r²SCAN+rVV10 gives a free-standing Hf0.5Zr0.5O2 slab (parent phase: polar orthorhombic Pca21, orientation: (001), cation layers: 8) (polar axis c, Hf and Zr in alternate planes, bare, faces named by its polarization as cut) (remark: not checked against measurements; the film left that phase as it relaxed, and what it became depends on the search) a surface excess stress per side of the slab, parallel to the 5.04 Å cell axis (negative if compressive) of -0.01 N/m, an excess stress per surface transverse to the 5.04 Å cell edge (positive values tensile) of 4.62 N/m and a magnitude of the shear component of the excess stress per face along the 5.04 Å axis of 5.10 N/m.